First-principles data

Formula  Space group  System  Method  Density of states N(E) averaged over approximately E_F ± 0.2 eV [states/eV per atom]
yttrium copper telluride Y2CuTe  Cmcm, #63  -  DFT-r2SCAN  0.552
strontium rhodium arsenide SrRhAs  P213, #198  (001) surface plane, 13.0-Å-thick slab  DFT-HSE06  0.367